DFT results

AlIn6Mg5 (Immm), Mg_In× center (next to 1 Al, 4 In and 7 Mg), 36-atom host supercell, chemical potentials taken from the elemental phases by LDA (remark: doubtful: it includes the strain energy of another functional's geometry) → defect formation energy 0.0 eV
ordered Hf1.5Zr1.5NbN4 (C2/m), V_Nb× center, 48-atom host supercell, chemical potentials taken from the elemental phases by HSE06 (remark: doubtful: it includes the strain energy of another functional's geometry) → defect formation energy 0.8 eV
Al3Cu2Sr (Cmcm), B_i× center, 24-atom host supercell, chemical potentials taken from the elemental phases by MACE-MPA-0 (machine-learned potential) → defect formation energy 0.9 eV
GaAg8Ca3 (Cm), Ga_Ca× center (next to 12 Ag and 4 Ca), 36-atom host supercell, chemical potentials taken from the elemental phases by LDA (remark: doubtful: it includes the strain energy of another functional's geometry) → defect formation energy 1.4 eV
Nb2Sn2S7Se (P3m1), neutral Nb vacancy (next to 3 S and 3 Se), 36-atom cell, from the pure elements by vdW-DF2 (remark: doubtful: it includes the strain energy of another functional's geometry) → defect formation energy 3.5 eV
Zn2RhLa6 (P-62m), V_Zn× center, 27-atom host supercell, chemical potentials taken from the elemental phases by vdW-DF2 (remark: doubtful: it includes the strain energy of another functional's geometry) → defect formation energy 1.3 eV
Sn4TiSe10, V_Se× center (site 5 of 5) in a sheet, 30-atom host supercell, chemical potentials taken from the elemental phases by r²SCAN+rVV10 → defect formation energy 1.5 eV
Ru6TiSi5 (C2/m), V_Si× center (site 3 of 3), 36-atom host supercell, chemical potentials taken from the elemental phases by HSE06 (remark: doubtful: it includes the strain energy of another functional's geometry) → defect formation energy 1.3 eV
ordered Si0.5Ge0.5 (P4_122), Si_Ge× center, 64-atom host supercell, Si-rich regime by MS-B86bl (remark: doubtful: it includes the strain energy of another functional's geometry) → defect formation energy 0.0 eV
LiCoSO4F (P-1), neutral H interstitial, 32-atom cell, from the pure elements by r²SCAN+rVV10 (remark: doubtful: it includes the strain energy of another functional's geometry) → defect formation energy 1.3 eV
MnAgLi2Cl6 (P1), V_Li× center (site 2 of 2), 30-atom host supercell, chemical potentials taken from the elemental phases by HSE06 (remark: doubtful: it includes the strain energy of another functional's geometry) → defect formation energy 4.2 eV
Zn5Au7La (C2), V_Au× center (next to 9 Au, 1 La and 4 Zn), 26-atom host supercell, chemical potentials taken from the elemental phases by HSE06 (remark: doubtful: it includes the strain energy of another functional's geometry) → defect formation energy 0.8 eV